| formula | symmetry | theory | result |
|---|---|---|---|
| Gd3NOS2 | C2/m | DFT (r2SCAN) | average QTAIM charge of Gd 1.96 e; average QTAIM charge of O -1.37 e; average QTAIM charge of N -1.74 e; average QTAIM charge of S -1.38 e |
| PdZnZr4 | P4/mmm | DFT (r2SCAN) | average QTAIM charge of Pd -1.53 e; average QTAIM charge of Zn -1.17 e |
| Ca3Co2Ga7 | Cmmm | DFT (r2SCAN) | average QTAIM charge of Ca 1.32 e; average QTAIM charge of Co -0.64 e; average QTAIM charge of Ga -0.38 e |
| B2CaIr3 | P6/mmm | DFT (r2SCAN) | average QTAIM charge of Ca 1.40 e; average QTAIM charge of Ir -0.52 e; average QTAIM charge of B 0.08 e |
| Bi2Hf6Ir | P-62m | DFT (r2SCAN) | average QTAIM charge of Hf 1.03 e; average QTAIM charge of Ir -2.84 e; average QTAIM charge of Bi -1.68 e |
| IrNiP | F-43m | DFT (r2SCAN) | average QTAIM charge of Ni 0.29 e; average QTAIM charge of Ir -0.35 e; average QTAIM charge of P 0.06 e |
| As2AuSn4 | P-1 | r²SCAN+rVV10 | average QTAIM charge of Au -0.86 e; average QTAIM charge of Sn 0.57 e; average QTAIM charge of As -0.70 e |
| Al3Cu2HfNiY2 | Amm2 | DFT (r2SCAN) | average QTAIM charge of Y 1.59 e; average QTAIM charge of Hf 1.40 e; average QTAIM charge of Ni -2.89 e; average QTAIM charge of Cu -1.81 e; average QTAIM charge of Al 0.64 e |
| MnNiIr2 | I4/mmm | DFT (r2SCAN) | average QTAIM charge of Mn 0.94 e; average QTAIM charge of Ni 0.22 e; average QTAIM charge of Ir -0.58 e |
| PtSnTe | P213 | DFT (r2SCAN) | average QTAIM charge of Pt -0.82 e; average QTAIM charge of Sn 0.87 e; average QTAIM charge of Te -0.05 e |
| Ba2GaGe | Amm2 | DFT (r2SCAN) | average QTAIM charge of Ba 1.13 e; average QTAIM charge of Ga -0.86 e; average QTAIM charge of Ge -1.41 e |
| CaNi4Ge | Cmmm | DFT (r2SCAN) | average QTAIM charge of Ca 1.36 e; average QTAIM charge of Ni -0.29 e; average QTAIM charge of Ge -0.18 e |